- (0001) surface of β-Si3N4 with NH2 and NH coverages of 6.0 and 6.0 nm⁻², Si atom (in C5H15N2Si; bonded to 2 N and C, and to N of the surface) of the adsorbed product of the step N-H* + SiMe2(NMe2)2 → N-SiMe(NMe2)2* + CH4, at a coverage of 0.67/nm²: r²SCAN on r²SCAN+rVV10 geometries (remark: the product may have lower forms) ground-state Bader charge of Si 3.01 e, final-state partial charge on Si from Bader analysis, including the charge of the core hole 2.78 e, gain in QTAIM electron population of the adsorbate due to the core hole (exaggerates the charge transfer) 0.31
- silicon (100) surface in the 2×1 reconstruction with one chlorine atom bonded to each dimer atom, surface Si atom (bonded to Cl and 2 Si, and to S of the adsorbate; 1.9 Å below the adsorbate-free surface's top heavy atom) beside reacted SO2 (inserted into a surface Si-Si bond), at a coverage of 0.85/nm²: r²SCAN on r²SCAN+rVV10 geometries (remark: other products may be lower) ground-state Bader charge of Si 0.96 e, final-state partial charge on Si from Bader analysis, including the charge of the core hole -0.06 e
- α-cristobalite SiO2(101) with 4.9 Cl per nm², surface Si atom (bonded to 3 O and Cl; 2.4 Å below the surface's top heavy atom; one of 4 alike): r²SCAN on r²SCAN+rVV10 geometries ground-state Bader charge of Si 3.17 e, final-state partial charge on Si from Bader analysis, including the charge of the core hole 3.25 e
- 4H-SiC, pair made of a substitutional B impurity at the C site and a substitutional O impurity at the C site (B_C–O_C), 4H, q = +1, sites: C (4 Si at 1.89 Å) and C (4 Si at 1.88–1.90 Å): r²SCAN Bader charge of one Si atom 1.3 Å from the defect center 2.42 e, Bader charge of one Si atom 2.1 Å from the defect center 2.75 e, 2-atom average of the Si net atomic charge (Bader) at 2.5 Å from the defect center 2.59 e, 2-atom average of the Si net atomic charge (Bader) at 3.0 Å from the defect center 2.79 e, 2-atom average of the C net atomic charge (Bader) at 3.4 Å from the defect center -2.72 e, Bader charge of one Si atom 3.4 Å from the defect center 2.57 e
- clean (010)-oriented NiSi surface (Pnma convention, b shorter than a and c), surface Si atom (bonded to 4 Ni and Si, and to Cl of the adsorbate; 0.1 Å above the adsorbate-free surface's top heavy atom) beside reacted SiCl4 (split into Cl3Si (on Ni and Si) and Cl (on Si)), at a coverage of 0.89/nm²: r²SCAN on r²SCAN+rVV10 geometries (remark: the thin slab distorts; the surface is metastable, as it has a lower form; other products may be lower) ground-state Bader charge of Si 0.88 e, final-state partial charge on Si from Bader analysis, including the charge of the core hole 0.10 e